Crystal; Space group; Case; Theory; Remark; net spin moment [μ_B/atom]
NbV3O8; Pm; -; DFT-PBEsol; -; 0.33
NdRhSi3; I4mm; (100) slab, film thickness 4.2 Å; mBEEF; -; 0.71
Cl6Cs2FeLi; Fm-3m; (110) slab, film thickness 7.1 Å; HSE12s; not the ground state; 0.50
BaNiO4Sr; Cmcm; -; DFT-r2SCAN; doubtful: the cells may be in different spin or electronic states, so their differences needn't come from the stated change; 0.00
CuNi4Pt5; P4/mmm; -; DFT-PBEsol; -; 0.44
Co4FeNi; P3m1; (11-20) slab, film thickness 4.9 Å; DFT-HSE06; doubtful: the cells may differ in a second way, such as a distortion that only some of them made, so their differences needn't come from the stated change; 2.00
CoSn; Pm-3m; -; DFT (LDA); -; 0.23
CrLiSe2; -; (11-20)-oriented film, t_film ≈ 7 Å, surface ∥ parent {110}_cubic; DFT-HSE06; -; 0.75
MgVI4; P2/m; sheet, 1 layer; MS1; -; 0.50
CrCo3; Pm-3m; (111) surface, 4.0 Å film; DFT-PBEsol; doubtful; 0.46
Cl6Li2MnPb; R-3; -; BEEF-vdW; -; 0.50
MnTa2S6; C2/m; sheet, 1 layer; r2SCAN+D3(BJ); -; 0.14
ErAu2Sn; I4/mmm; -; DFT-r2SCAN; -; 0.70
GeMn3; P6_3/mmc; (10-11) slab, film thickness 12.0 Å; HISS; -; 2.76
NaMnSi2O6; C2/c; (110) surface, 12.6 Å film; DFT-r2SCAN; -; 0.40
Fe3NiPt2; P4/mmm; (110) slab, film thickness 7.5 Å; DFT-r2SCAN; -; 1.85